Formula & Space group & Method & Enthalpy of formation [eV per atom] \\
\hline
KMn4Sb2As & #123 & r2SCAN & -0.41 \\
AlTiTaO6 & #43 & PBE & -2.95 \\
SiH3F3·H2O & #4 & r2SCAN & -1.47 \\
KTaCl6 & C2/c & r2SCAN+rVV10 & -1.86 \\
LiCrTcO4 & #36 & r2SCAN+U & -2.12 \\
CoTeO4 & #14 & r2SCAN+U+rVV10 & -1.26 \\
LiW2BO8 & Pc & r2SCAN & -2.38 \\
ThFe2Si2C & P4/mmm & r2SCAN & -0.33 \\